| crystal | symmetry | system | method | remark | result |
|---|---|---|---|---|---|
| Y2Au intermetallic | Pnma | gold-site palladium, sublattice concentration 1/8 | HSE06 | - | density of states within about 0.4 eV of the Fermi level 0.683 states/eV per atom |
| Au2Ag4In3Sn intermetallic | Amm2 | - | PBEsol | - | density of states within about 0.4 eV of the Fermi level 0.283 states/eV per atom; highest zone-centre vibration of the computed cell 152.7 cm⁻¹ |
| cadmium zirconium titanium oxide (Cd8ZrTi3O16) | P2 | - | HSE06 | doubtful: it includes the strain energy of another functional's geometry | energy of mixing from Cd2TiO4 and Cd2ZrO4 in the P4322 structure 3.656 meV/atom |
| Ga4AlN3P2(100) surface | C2 | 7.7-Å-thick slab | vdW-DF3-opt2 | doubtful: the cells may differ in a second way, such as a distortion that only some of them made, so their differences needn't come from the stated change | electron affinity 4.9 eV |
| Ba2Pt6BSb | R-3m | - | r2SCAN | - | density of states within about 0.4 eV of the Fermi level 0.418 states/eV per atom |
| La8Rh5Ag intermetallic | I-4 | rhodium-site copper (site 2 of 2), sublattice concentration 1/10 | PBEsol | doubtful | substitution energy 1.5 eV |
| Pd3Ni7 | P-6m2 | - | PBEsol+DMFT | - | largest lasting moment of a d shell in the paramagnet 0.524 μB; largest instantaneous moment of a d shell 1.057 μB |
| CaCu4Al7Pb intermetallic | C2 | close dopant pair | r2SCAN | - | lattice constant a 10.52 Å; lattice constant b 8.826 Å; lattice constant c 10.53 Å; shortest distance between the two Pb atoms 2.897 Å |